Q: What does hybrid DFT (HSE06) give for CsCl-type LiPd in Pm-3m (+3% biaxial strain in the (111) plane, other dimensions held)?
A: The computed VBM–CBM gap is 0.00 eV.

Task: estimate the DFT (r2SCAN) result for cadmium selenide in R3m (ε_[1-100] = -3%, uniaxial).
Answer: computed VBM–CBM gap 1.00 eV
In the lab, unstrained CdSe (hexagonal (α)) shows a band gap of 1.7 eV (direct).

Task: estimate the r2SCAN+rVV10 result for ordered Ta$_{0.75}$Nb$_{0.25}$Rh in I4/mmm.
Answer: computed VBM–CBM gap 0.00 eV

Q: What does hybrid DFT (HSE06) give for BeZn2STe2 in P63mc (-1.5% biaxial strain in the (11-20) plane)?
A: The computed VBM–CBM gap is 1.44 eV.